Computed values

WMo$_{2}$Se$_{6}$ [#8], at p = 0.5 GPa
functional: DFT-LDA
computed direct band gap: 1.157 eV

InGaCaS$_{4}$ [#125]
functional: M06-2X
computed direct band gap: 6.254 eV

Cd$_{2}$MgS$_{3}$ [#156], biaxially strained by -3% in the (0001) plane, cell otherwise fixed
functional: DFT-LDA
computed direct band gap: 1.665 eV

YKTe$_{2}$ [#160]
functional: optB88-vdW
computed direct band gap: 2.023 eV

AlInTe$_{3}$ [#11], shear strain of +1.2% between the [010] and [001] directions
functional: DD-RSH-CAM
computed direct band gap: 1.488 eV

TiLiNO [#187]
functional: HSE06 hybrid DFT
computed direct band gap: 1.705 eV

AgScI4 [I-4], at 3 GPa
functional: EV93
computed direct band gap: 2.716 eV

NaAg3HfS4 [P-43m], +1.12% shear strain between [001] and [110]
functional: HSE06 hybrid DFT
computed direct band gap: 2.950 eV

AlTe [#166]
functional: HSE06+D3(BJ)
computed direct band gap: 2.357 eV

Ca$_{4}$RbKCs$_{2}$Sb$_{4}$ [#107], -1% uniaxial deformation along [100]
functional: r2SCANh
computed direct band gap: 2.429 eV

Fr2RbH3 [I4/mmm], -3% biaxial strain in the (100) plane
functional: revTPSS
computed direct band gap: 2.537 eV

Sr$_{2}$AsI [#166]
functional: optB88-vdW
computed direct band gap: 1.666 eV

TlPtHfLi [#216]
functional: B1WC
computed direct band gap: 2.520 eV

ordered GaP$_{0.8}$Sb$_{0.2}$ [#82], with the lattice vectors of In$_{5}$P$_{4}$Sb
functional: HSE06 hybrid DFT
computed direct band gap: 0.324 eV

SnGeSi6 [P-42m], -2.4% biaxial strain in the (001) plane
functional: HSE06 hybrid DFT
computed direct band gap: 0.430 eV

Au2HgGeS2Te2 [C2]
functional: PBEsol+D3(BJ)
computed direct band gap: 0.955 eV

AgHS [#39]
functional: evGW0@PBEsol
computed direct band gap: 3.870 eV

SbO$_{2}$F [#9]
functional: HSE06+D3(BJ)
computed direct band gap: 3.500 eV

GeC [#136], with the lattice vectors of SiC
functional: HSE06 hybrid DFT
computed direct band gap: 3.532 eV

SrIn2O4 [Pnma], -3% biaxial strain in the (010) plane
functional: HSE06 hybrid DFT
computed direct band gap: 3.662 eV
observed: unstrained SrIn2O4 (tunnel structure, Pnma): band gap = 3.6 eV

Cd$_{2}$Mg$_{2}$STe$_{3}$ [#8]
functional: r2SCAN meta-GGA
computed direct band gap: 1.736 eV

ordered AlAs$_{0.4}$Sb$_{0.6}$ [#160]
functional: HISS
computed direct band gap: 1.483 eV
hole effective mass (harmonic mean over directions): 0.245 mₑ

ordered AgBr$_{0.5}$I$_{0.5}$ [#101]
functional: HSE06+D3(BJ)
remark: doubtful: it relaxed to a cell whose proportions differ from the given one's by over 8%
computed direct band gap: 3.007 eV

GaAgMgSe$_{2}$S [#1]
functional: evGW@r2SCAN
computed direct band gap: 2.157 eV

Sr2PdH4 [I4/mmm]
functional: HSE06 hybrid DFT
computed direct band gap: 1.875 eV
hole effective mass (harmonic mean over directions): 0.848 mₑ
Voigt–Reuss–Hill shear modulus: 20.48 GPa
Young's modulus (Voigt–Reuss–Hill average): 52.19 GPa
elastic stiffness coefficient c$_{11}$: 83.07 GPa
elastic stiffness coefficient c$_{12}$: 11.48 GPa

matlockite-type BaFCl [#129], shear strain of +3.6% between the [001] and [110] directions
functional: GGA-PBEsol
computed direct band gap: 5.175 eV

InScAg$_{2}$S$_{4}$ [#82], shear strain of +2.4% between the [001] and [100] directions
functional: HSE06 hybrid DFT
computed direct band gap: 2.682 eV

SrPbSn2O6 [R3], +0.8% uniaxial strain along [0001]
functional: PBEsol+D3(BJ)
computed direct band gap: 2.607 eV

ordered PbSe$_{0.25}$Te$_{0.75}$ [#65]
functional: HLE17
computed direct band gap: 1.175 eV

Be$_{2}$Si$_{2}$Bi$_{3}$Sb [#5]
functional: HSE06 hybrid DFT
computed direct band gap: 1.046 eV
hole effective mass (harmonic mean over directions): 0.183 mₑ

NbGaBa$_{2}$O$_{6}$ [#225]
functional: r2SCAN+D3(BJ)-ATM
computed direct band gap: 3.801 eV

Zn$_{2}$HgCdS$_{4}$ [#8], at p = 2 GPa
functional: DD-r2SCANH
computed direct band gap: 2.458 eV